Computed values

According to HSE06 on r2SCAN geometries, a Zn atom (bonded to 4 O at 1.88 to 2.43 Å) in low-density a-InGaZnO₄ model with ρ = 5.24 g·cm⁻³ (quenched sample no. 3, free of defects) (remark: such values missed their lab check; a learned potential made the glass) has a nuclear quadrupole coupling constant C_Q of ⁶⁷Zn of 42.2 MHz.